According to HSE06 ΔSCF on r²SCAN+rVV10 geometries, a Mg atom (in HMgO; bonded to O, and to 3 O of the surface) of the adsorbed product of the step O-Mg(C5H5)* + H2O → O-Mg(OH)* + CpH (earlier: MgCp2 binds at O-H and loses Cp as CpH) on MgO(111) (hydroxylated, bridging OH: 13.1 nm⁻²) (θ = 1.09 nm⁻²) (remark: its lab check passed, but had no case like this; the product may have lower forms) has a core-level Mg 2p3/2 binding-energy shift (relative to the substrate's own line) of 0.92 eV.

According to PBEsol ΔSCF on r²SCAN+rVV10 geometries, a Mg atom (bonded to 6 C, and to 2 O of the surface) of intact adsorbed MgCp2 on amorphous InGaZnO₄ with 6.9 OH groups/nm² (θ = 0.86 nm⁻²) (remark: not checked against measurements; one small patch, and a learned potential made the glass; the surface is metastable, as it has a lower form; partly dissociated, with a bond stretched by over 18%; a bond of the surface opens) has a core-level Mg 2p3/2 binding-energy shift (relative to Mg bonded to 10 C in gaseous MgCp2) of -1.43 eV.

According to PBEsol ΔSCF on r²SCAN+rVV10 geometries, a Mg atom (bonded to 6 C, and to 2 O of the surface) of intact adsorbed MgCp2 on hydroxylated monoclinic HfO2(-111), with 2.3 terminal OH and 2.3 bridging OH per nm² (coverage 0.76 per nm²) (remark: not checked against measurements; partly dissociated, with a bond stretched by over 18%) has a core-level Mg 2p3/2 binding-energy shift (relative to Mg bonded to 10 C in gaseous MgCp2) of -1.33 eV.

At the RPBE ΔSCF on r²SCAN+rVV10 geometries level, a Mg atom (in C5H5Mg; bonded to 5 C, and to 3 Cu of the surface) of reacted MgCp2 (split into C5H5Mg (on Cu) and C5H5 (on Cu)) on adsorbate-free Cu (111) facet (θ = 1.14 nm⁻²) (remark: not checked against measurements; other products may be lower) shows a core-level Mg 2p3/2 binding-energy shift (relative to Mg bonded to 10 C in gaseous MgCp2, after adding the adsorbate-free surface's work function) of -1.99 eV.

At the r²SCAN ΔSCF on r²SCAN+rVV10 geometries level, a Mg atom (in C5H5Mg; bonded to 5 C, and to Si of the surface) of the adsorbed product of the step Si-H* + MgCp2 → Si-Mg(C5H5)* + CpH on (2×1)-reconstructed Si(100) surface with each dimer atom capped by one H (θ = 0.85 nm⁻²) (remark: not checked against measurements; the product may have lower forms) shows a core-level Mg 2p3/2 binding-energy shift (relative to Mg bonded to 10 C in gaseous MgCp2) of -1.29 eV, an initial-state part of the Mg 2p3/2 shift (relative to Mg bonded to 10 C in gaseous MgCp2) of 0.67 eV and a final-state (screening) part of the Mg 2p3/2 shift (relative to Mg bonded to 10 C in gaseous MgCp2) of -1.96 eV.

At the PBEsol ΔSCF on r²SCAN+rVV10 geometries level, a Mg atom (in H2MgN; bonded to N, and to 2 O of the surface) of the adsorbed product of the step O-Mg(C5H5)* + NH3 → O-Mg(NH2)* + CpH (earlier: MgCp2 binds at O-H and loses Cp as CpH) on (101)-oriented α-cristobalite SiO₂ with a single-silanol surface concentration of 4.9 × 10¹⁴ cm⁻² (θ = 0.61 nm⁻²) (remark: not checked against measurements; the product may have lower forms) shows a core-level Mg 2p3/2 binding-energy shift (relative to Mg bonded to 10 C in gaseous MgCp2) of -0.27 eV.

At the PBEsol ΔSCF on r²SCAN+rVV10 geometries level, a Mg atom (bonded to 2 C, and to 4 O of the surface) of intact adsorbed MgCp2 on amorphous Al₂O₃ with 7.2 OH groups/nm² (θ = 0.90 nm⁻²) (remark: not checked against measurements; one small patch, and a learned potential made the glass; the surface is metastable, as it has a lower form; partly dissociated, with a bond stretched by over 18%; a bond of the surface opens) shows a core-level Mg 2p3/2 binding-energy shift (relative to Mg bonded to 10 C in gaseous MgCp2) of -1.28 eV.

At the PBEsol ΔSCF on r²SCAN+rVV10 geometries level, a Mg atom (bonded to 10 C) of gaseous bis(ethylcyclopentadienyl)magnesium (Mg(EtCp)2) (free molecule) (remark: its lab check passed, but lacked some of these elements) shows a core-level Mg 2p3/2 binding-energy shift (relative to Mg bonded to 10 C in gaseous MgCp2) of -0.31 eV.